{"compound": "Cs₂RuF₂I₃Br", "space_group": "Fmm2, orthorhombic", "method": "r²SCAN", "remark": "doubtful: the cell and its end members may not have kept one structure", "enthalpy of mixing ΔH_mix from the I4/mmm end members Cs₂RuF₂Br₄ and Cs₂RuF₂I₄ [meV atom⁻¹]": 4.859}